| crystal | space group | case | functional | calculated energy gap [eV] | observed |
|---|---|---|---|---|---|
| cubic ZnS | - | +1% isotropic strain within the (111) plane | mBJ | 3.69 | unstrained ZnS (β, F-43m): band gap 3.6 eV (0 K) |
| MgCdZn4O6 (magnesium cadmium zinc oxide) | P2/m, #10 | +1.6% biaxial strain in (001), no Poisson relaxation | revPBE | 0.65 | - |